Task: estimate the r2SCAN meta-GGA result for a Ge-centred dangling bond with Si₂Ge back-bonds near the SiO₂/Si₀.₇₅Ge₀.₂₅(001) interface with Si₀.₇₅Ge₀.₂₅ at its own relaxed lattice constant (1.4 Å into the Si0.75Ge0.25 from interface 1, total charge 0, reaction: Ge• + H2O → Ge-OH + H) (remark: one path at one site in one model; the released atom ends up bonded, not free; not checked against measurements).
Answer: relative energy of the initial state (zero: separated neutral dangling bond and H₂O gas molecule) 0.08 eV